First-principles data

Crystal, Symmetry, System, Theory, Remark, Result
Ba2ZnAl, R3m, -, r²SCAN, -, bulk resistivity at room temperature 117 micro-ohm cm
AlGa2P2As, Cm, -, r2SCAN+D3(BJ), -, calculated minimum vertical band gap 2.028 eV
Ga4Al2Ca, I4/mmm, -, GGA-PBEsol, without LO-TO splitting, top zone-centre optical mode 450 1/cm
SnSi7C8, P-4m2, -, r2SCAN+rVV10, -, ΔEf -0.2 eV per atom
SiGe9, I-4m2, -, Tersoff (force field), -, V/N 22 Å³/atom
BaSeWO6, P3, -, PET-OMAD-S+D3(BJ) (machine-learned potential), without LO-TO splitting, top zone-centre optical mode 914 1/cm
IrNaSe2, P-3m1, -, GAM, doubtful, ⟨ε∞⟩ 11.56; orientationally averaged refractive index in the long-wavelength limit 3.400
In4Rh3Ir, Im-3m, -, PET-OMAD-S (machine-learned potential), -, "VRH shear modulus G 33.08 GPa; Young's modulus (Voigt–Reuss–Hill average) 92.99 GPa; ω_max(Γ) of the simulation cell 206.4 1/cm; E_mix (ref. RhIn and IrIn, both Pm-3m) -2.023 meV/atom; Poisson's ratio (Hill) 0.406"
W2Se3Te, P3m1, -3% equibiaxial strain in (0001), rVV10, -, frequency of the lowest Γ-point optical mode (negative values denote imaginary frequencies) 21.23 1/cm
SrMgAgBi, F-43m, -, r²SCAN, -, ⟨vF⟩ 5.180 10⁵ m/s
Pb3Au6Nb2Ta, Cmmm, -, GGA-PBEsol, -, Debye temperature from elastic constants 164.1 K
TaRb2SBr5, I4mm, -, GGA-PBEsol, -, c33 18.03 GPa; c44 7.74 GPa; Poisson's ratio (Hill) 0.280; vL (polycrystal) 2.186 km/s; shear sound speed (polycrystalline) 1.209 km/s; Debye temperature from elastic constants 127.2 K
PtMn2Ge, P4/mmm, -1.2% strain applied along the [100] axis, SCAN, -, calculated energy gap 0.0 eV
Pb2Y, Cmcm, +1.5% equibiaxial strain in (100), vdW-DF3-opt2, doubtful, density of states N(E) averaged over approximately EF ± 0.2 eV 0.496 states/eV per atom
Zn3Ba2S5, Cmmm, -, GGA-PBEsol, -, frequency of the lowest Γ-point optical mode (negative values denote imaginary frequencies) -87.75 1/cm
Ba2Pb2P2O, I4/mmm, -, MACE-MPA-0 (machine-learned potential), -, V/N 28 Å³/atom